Crystal  Symmetry  Case  Theory  Remark  Result
FeHfB4  #65  neutral interstitial C atom, 24-atom cell  HSEsol  -  DOS within ~0.4 eV of EF 0.241 states/eV per atom
Ru2TaTi  #65  Nb on the Ti site (site 2 of 2), 1 in 6  SCAN+rVV10  -  DOS within ~0.4 eV of EF 0.833 states/eV per atom
Nb5Ba2O9  #123  Na on the Ba site, 1 in 4  WC  -  DOS within ~0.4 eV of EF 0.219 states/eV per atom
Ni4CaO8  #166  -  DFT-PBEsol  doubtful: the moment doesn't fit the electron count, so bands are partly filled on this k-mesh  DOS within ~0.4 eV of EF 0.614 states/eV per atom; spin polarization ratio near the Fermi energy 32.71 %; largest local magnetic moment (spin contribution) 1.236 μ_B
GaZnPdSr  #160  neutral Sr vacancy, 32-atom cell  DFT-PBEsol  -  DOS within ~0.4 eV of EF 0.471 states/eV per atom
D022 tantalum trialuminide  -  Ti on the Al site (site 1 of 2), 6.67% Ti  DFT-PBEsol  -  DOS within ~0.4 eV of EF 0.289 states/eV per atom
AlNb2TaB8  #191  C on the B site (site 2 of 2), 1 in 32  r2SCAN+SOC  -  DOS within ~0.4 eV of EF 0.253 states/eV per atom
Ni6VSi  #123  neutral vanadium-on-Ni antisite (next to 8 Ni, 2 Si and 2 V), 32-atom cell  hybrid DFT (HSE06)  -  DOS within ~0.4 eV of EF 0.479 states/eV per atom
Ir4SeO7  P1  far pair  r2SCAN-L  -  DOS within ~0.4 eV of EF 0.521 states/eV per atom
Ag3Au2Y3  #157  neutral Y vacancy, 24-atom cell  r2SCAN+SOC  -  DOS within ~0.4 eV of EF 0.585 states/eV per atom
MoW5Ta2N8  #1  -  DFT (r2SCAN)  -  DOS within ~0.4 eV of EF 0.436 states/eV per atom
tantalum disulphide  -  2D form  DFT-PBEsol  -  DOS within ~0.4 eV of EF 0.451 states/eV per atom